Q: What does DFT-HSE06 give for Mg$_{C}$–H$_{i}$ in C (space group Fd$\bar{3}$m) (charge 0, spin 1/2, about Cs symmetry, nucleus: H with 1 C at 1.04 Å and 1 Mg at 1.56 Å, part of the defect, 2.41 Å from the atom with the most spin)?
A: The isotropic ¹H HFCC a$_{iso}$ is -1.57 MHz, the ¹H dipolar hyperfine coupling T (A∥ = a$_{iso}$ + 2T) is -3.47 MHz and the local spin population from Voronoi analysis is 0.012 electrons.

Q: What does r²SCAN on HSE06 geometries give for Mg$_{Zr}$–H$_{i}$ in m-O$_2$Zr (charge 0, spin 1/2, about C1 symmetry, nucleus: H with 1 O at 0.99 Å, 1 Mg at 2.12 Å and 1 Zr at 2.50 Å, part of the defect, 2.94 Å from the atom with the most spin) (remark: this charge is never the stable one)?
A: The isotropic ¹H HFCC a$_{iso}$ is -0.72 MHz, the ¹H dipolar hyperfine coupling T (A∥ = a$_{iso}$ + 2T) is 2.20 MHz and the local spin population from Voronoi analysis is 0.000 electrons.

Q: What does PBEsol on HSE06 geometries give for Si$_{Hf}$–H$_{i}$ in polar orthorhombic HfO$_2$ (space group Pca2$_1$) (charge 0, spin 1/2, about C1 symmetry, nucleus: H with 1 O at 1.00 Å and 1 Hf at 2.57 Å, part of the defect, 1.88 Å from the atom with the most spin) (remark: this charge is never the stable one; the electron may be partly the host's own)?
A: The isotropic ¹H HFCC a$_{iso}$ is 18.4 MHz, the ¹H dipolar hyperfine coupling T (A∥ = a$_{iso}$ + 2T) is 32.1 MHz and the local spin population from Voronoi analysis is 0.210 electrons.